First-principles data

Formula	Space group	Theory	Larger of the electron and hole Fröhlich coupling constants
SrAuO2	C2/m, No. 12	r²SCAN's bands and phonons, by Fröhlich's formula	2.8
ScAl3N4	Pmn21	PBEsol's bands and phonons, by Fröhlich's formula	2.2